Calculated properties

At the r²SCAN+U+rVV10 level, InCrF4 (C2/m) shows a mean Bader charge (In) of 0.91 e, a mean Bader charge (Cr) of 2.04 e and a mean Bader charge (F) of -0.74 e.

According to r2SCAN, AcGaAlH (P3m1) has a mean Bader basin volume (Ac) of 26.1 Å³, a mean Bader basin volume (Ga) of 33.0 Å³, a mean Bader basin volume (Al) of 11.6 Å³ and a mean Bader basin volume (H) of 8.9 Å³.

At the r2SCAN level, Li3U2PuS6 (C2/m) shows a magnetisation of 0.50 T and a spin polarisation at Fermi level of 100 %.

At the r2SCAN level, tetragonal Ta4FePt (P4/mcc, tetragonal) shows a volume of 16.6 Å³/atom.